Calculated properties

DD-PBE0 on HSE06 geometries predicts that a Cu interstitial defect neighboring a N-on-O substitution (Cu$_{\mathrm{i}}$–N$_{\mathrm{O}}$) in α-aluminium oxide (charge -1, spin 1/2, about C1 symmetry, nucleus: O with 3 Al at 1.82 to 1.88 Å and 1 Cu at 2.01 Å, 2.53 Å from the atom with the most spin) (remark: this charge is never the stable one) has an isotropic hyperfine parameter a for ¹⁷O of -171 MHz, a uniaxial hyperfine constant b of the oxygen-17 nucleus (A∥ = a + 2b) of -19.0 MHz, an oxygen-17 quadrupole coupling constant (QCC) of 2.39 MHz and a spin density integrated over the atom's Voronoi cell of 0.127 electrons. DD-PBE0 on HSE06 geometries predicts that a Mg-on-Hf substitution neighboring a Mg-on-Hf substitution (Mg$_{\mathrm{Hf}}$–Mg$_{\mathrm{Hf}}$) in ferroelectric orthorhombic hafnium dioxide (charge -1, spin 1/2, about C1 symmetry, nucleus: O with 1 O at 1.33 Å, 1 Mg at 2.06 Å and 1 Hf at 2.30 Å, with the most spin) (remark: this charge is never the stable one; the electron may be partly the host's own) has an isotropic hyperfine parameter a for ¹⁷O of -40.1 MHz, a uniaxial hyperfine constant b of the oxygen-17 nucleus (A∥ = a + 2b) of -86.4 MHz and a spin density integrated over the atom's Voronoi cell of 0.493 electrons.